DFT results

Q: What does transition-state theory on optB88-vdW//r2SCAN+rVV10 give for bis(ethylcyclopentadienyl)ruthenium adsorbed on a full inhibitor layer of butanal (bound by butanal → C4H7O* + ½ H2; 5.6 per nm²), less one molecule per cell, on bare TiN(100) slab (surface cell area 1.78 nm², p = 10 Pa) (remark: not checked against measurements; with estimated vibrations)?
A: The log10 of the equilibrium fractional coverage by the intact molecule, ignoring reactions (250 °C) is -7.1.

Q: What does a collision-limit estimate on ωB97M-V//PBE0-D3(BJ) with Lindemann falloff give for the gas-phase reaction MoF4 → MoF3 + F (remark: not checked against measurements)?
A: The log10 of an upper bound on the rate constant in s⁻¹ (300 °C, in 100 Pa of N2) is -23.2.

Q: What does ωB97M-V/SMD//B3LYP-D4 with no outer waters give for the formation of [Co(C2O4)2(H2O)2]²⁻ from [Co(C2O4)(H2O)4] and C2O4²⁻ with release of 2 H2O in aqueous solution (ligand, in any protonation state: oxalate) (remark: this method missed its lab check; the method's mean absolute error on like measurements is 8.1 log units)?
A: The log10 of the binding constant at 25 °C is 9.9 and the standard Gibbs energy of reaction at 25 °C is -56.2 kJ/mol.

Q: What does r2SCAN + transition-state theory give for interstitial hydrogen in amorphous Ga2O3 (sample #7, 180 atoms) (remark: a learned potential made the glass; the activation energy is too high, to judge by measurements)?
A: The log10 of the defect's diffusivity in cm²/s (charge +1, at 100 °C) is -17.0, the log10 of the defect's diffusivity in cm²/s (charge +1, at 200 °C) is -13.9, the log10 of the defect's diffusivity in cm²/s (charge +1, at 300 °C) is -11.9 and the log10 of the defect's diffusivity in cm²/s (charge +1, at 400 °C) is -10.4.